Simulation summary

r²SCAN+rVV10 run on tetragonal (P42/nmc) HfO2 with Ce on 25% of the cation sites, stress-free, one quasi-random Hf24Ce8O64 cell (remark: not checked against measurements; the tetragonal cell is distorted, and is tetragonal only on average; the cell is held, and may deform if free) finished: mean optical permittivity = 5.33
DFT (LDA) run on P42/nmc tetragonal ZrO₂ containing 3.12% magnesium and 6.25% niobium on the metal sites, stress-free, one quasi-random Zr29Nb2MgO64 cell (remark: not checked against measurements) finished: mean optical permittivity = 5.62